First-principles data

At the hybrid DFT (HSE06) level, erbium aluminate (space group Cmcm, orthorhombic) (remark: 4f levels left out) shows a calculated E_gap of 4.78 eV.

At the hybrid DFT (HSE06) level, TlScZrS6 (space group C2/c) shows a calculated E_gap of 1.87 eV.

According to PBE+U, AlCr₂WO₈ (space group Imm2, orthorhombic) has a calculated E_gap of 0.25 eV.

At the hybrid DFT (HSE06) level, Sc2BPS6 (space group P-3) shows a calculated E_gap of 2.39 eV.

According to DFT-PBE, Li₂MgTiO₄ (space group I4̄m2, tetragonal) has a calculated E_gap of 1.90 eV.

According to HSEsol, SrCaP₂Se₆ (space group P2₁, monoclinic) has a calculated E_gap of 3.18 eV.

At the hybrid DFT (HSE06) level, MgZnSi₂P₄ (space group P222₁, orthorhombic) shows a calculated E_gap of 2.00 eV.

At the r2SCAN+D4 level, P₃N₃Br₈ (space group Cm, monoclinic) shows a calculated E_gap of 2.78 eV.